monoclinic hafnia (space group #14), nitrogen at an interstitial site, charge +2, spin 1/2, about C1 symmetry, nucleus: Hf with 7 O at 2.03 to 2.43 Å, 3.28 Å from the atom with the most spin by DD-PBE0 on HSE06 geometries (remark: the isotropic part lacks core polarization) => ¹⁷⁷Hf Fermi contact hyperfine interaction 10.4 MHz, axial part (A∥ − A_iso)/2 of the ¹⁷⁷Hf hyperfine tensor 1.22 MHz